HSE06 on r2SCAN+rVV10 geometries run on a free-standing (112) film of 4 cation layers cut from tetragonal (P42/nmc) ZrO2, indexed on a 3.6 × 3.6 × 5.2 Å cell, bare (remark: not checked against measurements; the film left that phase as it relaxed, and what it became depends on the search; the k-mesh can miss a band edge) finished: ionisation energy (mean of both faces) = 6.43 eV, EA (average of both surfaces) = 1.60 eV, theoretical band-gap energy (counting any surface states) = 4.8 eV
one-shot HSE06 on r2SCAN+rVV10 orbitals and geometries run on a free-standing (111) film of 5 cation layers cut from polar orthorhombic (Pca21) Hf0.5Zr0.5O2, polar axis c, Hf and Zr in alternate planes, with 4 H2O taken up on each face per 45 Å² cell (remark: this method missed its lab check; some molecules are loosely bound and turn easily; sensitive to the arrangement of H; the k-mesh can miss a band edge) finished: ionisation energy I from bulk Ev at the surface with positive bound charge = 5.90 eV, IP (bulk VBM, P⁻ surface) = 7.35 eV